Calculated properties

Formula	Symmetry	Case	Method	Remark	Result
IrCo3Al4	P4/mmm	-	hybrid DFT (HSE06)	without LO-TO splitting	top zone-centre optical mode 461 cm⁻¹
ZrKF5	Immm	-1.5% biaxial (001) strain at constant perpendicular cell length	DFT (PBEsol)	-	total (electronic + ionic) dielectric constant 8.1
AlMoTaTi3	I4/mmm	-	EAM (force field)	doubtful: it relaxed to a cell whose proportions differ from the given one's by over 8%	bulk modulus K 124 GPa
MoWSe2S2	P1	-	r2SCAN50	doubtful: it includes the strain energy of another functional's geometry	alloy formation enthalpy from the Cm parent compounds WMoSe4 and WMoS4 0.085 meV atom⁻¹
ZnCdLi2As2	R3m	-	DFT (PBEsol)	-	Voigt–Reuss–Hill shear modulus 36.84 GPa; Young's modulus E in the Hill approximation 90.57 GPa; c11 105.5 GPa; c12 30.42 GPa; c13 28.80 GPa
RbTlO	R3m	-	DFT-LDA	-	electron effective mass 0.24 m0
BaSiO3	R-3m	-4.5% uniaxial strain along [1-100], other dimensions held	hybrid DFT (HSE06)	-	calculated lowest direct bandgap 6.105 eV
LaEu3Fe4C4	I4mm	-	MACE-MPA-0 (machine-learned potential)	doubtful: it relaxed to a cell whose proportions differ from the given one's by over 8%	bulk modulus K 75 GPa
Al3Cu4W	I4/mmm	-	DFT (r2SCAN)	-	frequency of the lowest Γ-point optical mode (negative values denote imaginary frequencies) 123.8 cm⁻¹
ordered In0.5Al0.5Bi	I-42d	-	hybrid DFT (HSE06)	-	cell volume per atom 35.0 Å^3/atom
Cd5ZnSe6	C2	-	hybrid DFT (HSE06)	-	alloy formation enthalpy from the P6222 parent compounds ZnSe and CdSe 6.402 meV atom⁻¹
ordered InP0.75As0.25	P3m1	+1.6% uniaxial strain parallel to [0001]	PET-MAD-S 1.6 (machine-learned potential)	without LO-TO splitting	top zone-centre optical mode 324 cm⁻¹
V3Nb3Hf2S12	P1	-	MACE-MPA-0 (machine-learned potential)	-	bulk modulus K 49 GPa
Sr3Ga3Ge2SbO14	P321	-1.5% biaxial strain in the (0001) plane	SevenNet-l3i5 (machine-learned potential)	-	cell volume per atom 13.8 Å^3/atom
Hg6S3Se2Te	P3m1	lattice parameters set to Cd6S3Se2Te values	DFT (r2SCAN)	-	frequency of the lowest Γ-point optical mode (negative values denote imaginary frequencies) 10.15 cm⁻¹
Zr2Co	I4/mcm	-	DFT (r2SCAN)	-	DOS near EF (about ±0.4 eV) 1.031 states/eV per atom; Γ-point frequency of the computational cell's topmost phonon branch 207.2 cm⁻¹
Zn3Pt3Zr2Hf	Amm2	-	hybrid DFT (HSE06)	-	cell volume per atom 17.4 Å^3/atom
CdSc2O4	R3m	-	hybrid DFT (HSE06)	-	calculated band gap Eg 3.73 eV
In3Ga2As2Bi3	R3m	-	GAM	-	enthalpy of formation -0.01 eV/atom
Ti4C2SSe	P-6m2	-	hybrid DFT (HSE06)	-	calculated band gap Eg 0.00 eV
Si2Se2SO	C2	-	PBEsol+D3(BJ)	doubtful: it includes the strain energy of another functional's geometry	alloy formation enthalpy from the C2 parent compounds Si2S3O and Si2Se3O -4.252 meV atom⁻¹
CoRuSc2	P4/mmm	-	DFT (PBEsol)	-	DOS near EF (about ±0.2 eV) 0.529 states/eV per atom; mean Fermi velocity ⟨vF⟩ 4.738 10⁵ m/s; Voigt–Reuss–Hill shear modulus 64.36 GPa; Young's modulus E in the Hill approximation 168.1 GPa; c11 260.7 GPa; c12 81.84 GPa
Sr4As2ClBr	P2/m	-	PET-MAD-S 1.6 (machine-learned potential)	-	cell volume per atom 32.2 Å^3/atom
Ti2Ta2GeSi	P4mm	shear strain of +2.25% between the [110] and [001] directions	PBEsol+DMFT	-	largest long-lived d-shell local moment in the paramagnetic state 0.202 Bohr magnetons; max. instantaneous d moment 1.651 Bohr magnetons; mass enhancement m*/m 1.182